Relaxed structures from a DFT study of the aqueous cleavage of the Si-H bond of Si(SiH3)(OH)2-H (a cluster model of silicon) by HF2⁻ with NH4⁺; 3 further explicit waters, its parts already together

They can include metastable forms and fragments. Learned potentials proposed many of the starting structures.

The reactants' complex (2 F, 17 H, 1 N, 5 O and 2 Si atoms, singlet), relaxed in B3LYP-D4 in a continuum of water:
27
pbc="F F F"
O 1.239 -1.612 -0.122
Si 1.164 -0.968 1.404
O -0.145 0.027 1.575
Si 3.139 0.224 1.876
H 0.905 -2.093 2.331
F 2.657 -0.058 -1.724
F 0.904 1.29 -2.319
N -0.893 -0.831 -2.031
O -2.93 0.599 -0.677
O -2.772 -0.743 1.684
O -0.56 2.015 -0.141
H -0.353 -1.353 -1.32
H -0.236 0.816 0.96
H 4.35 -0.546 1.485
H 3.222 0.513 3.334
H 3.145 1.521 1.148
H 1.841 0.615 -2.022
H -1.151 -1.45 -2.805
H -1.744 -0.412 -1.597
H -0.285 -0.057 -2.368
H 1.822 -1.131 -0.762
H -3.041 0.134 0.191
H -3.82 0.812 -0.993
H -3.194 -0.344 2.46
H -1.816 -0.507 1.759
H -1.454 1.704 -0.401
H 0.003 1.834 -0.928

The products' complex (2 F, 17 H, 1 N, 5 O and 2 Si atoms, singlet), relaxed in B3LYP-D4 in a continuum of water:
27
pbc="F F F"
O -1.339 -0.672 1.502
Si 0.216 -0.477 1.917
O 1.264 -1.075 0.813
Si 0.866 1.714 2.42
H -2.432 2.199 1.438
F 0.361 -1.358 3.281
F -2.083 -0.116 -0.815
N 1.712 0.438 -1.593
O 0.682 -3.192 -0.612
O -0.634 1.91 -1.507
O -0.873 -1.829 -2.335
H -1.653 -0.437 0.56
H 1.047 -1.934 0.326
H 0.73 2.567 1.212
H 2.284 1.741 2.866
H 0.013 2.271 3.501
H -1.242 1.171 -1.218
H 2.564 1.007 -1.625
H 0.858 1.057 -1.608
H 1.697 -0.192 -2.402
H 1.691 -0.123 -0.718
H 0.065 -2.767 -1.269
H 0.143 -3.844 -0.138
H -2.417 2.952 1.33
H -0.593 2.515 -0.75
H -1.544 -2.347 -2.803
H -1.382 -1.178 -1.773

An intermediate (2 F, 17 H, 1 N, 5 O and 2 Si atoms, singlet), relaxed in B3LYP-D4 in a continuum of water:
27
pbc="F F F"
O 0.709 1.487 0.488
Si 0.524 0.847 -1.083
O -1.185 1.294 -1.162
Si 1.273 2.171 -2.881
H 0.14 -0.58 -1.23
F -1.566 -2.895 0.259
F 2.27 0.244 -0.974
N -2.707 -0.293 0.479
O 0.137 -2.229 1.787
O 2.54 -1.886 0.609
O -0.703 0.265 2.464
H -0.128 -1.329 2.114
H -1.382 2.24 -1.085
H 0.289 3.202 -3.327
H 1.565 1.326 -4.077
H 2.538 2.894 -2.56
H 2.802 -2.646 0.068
H -0.792 -2.616 0.919
H -3.72 -0.148 0.463
H -2.32 -0.068 1.411
H -2.223 0.338 -0.218
H 2.485 -1.125 -0.018
H 1.018 -2.11 1.335
H 1.628 1.449 0.797
H -2.481 -1.281 0.27
H -0.525 0.644 3.338
H -0.185 0.806 1.813
